DFT results

formula	space group	method	average volume per atom [Å3/atom]
Cs2BiSbN2	Cm, #8	PBEsol	36.1
K2NaBr3	Immm, #71	HSE06	33.7
BaMg2S3	Immm	HSE06	23.0
In3GaN3Sb	Pmm2	LDA	17.3